| Compound | System | Theory | Remark | Lowest segregation energy E<sub>seg</sub>,min with respect to the most stable solute site in bulk Ir (negative if bound) [eV] |
|---|---|---|---|---|
| B at the Σ5 [001] symmetric tilt grain boundary with (210) boundary plane in fcc Ir | segregant areal density 1.21 nm^-2 | r2SCAN | this method missed its lab check | -1.85 |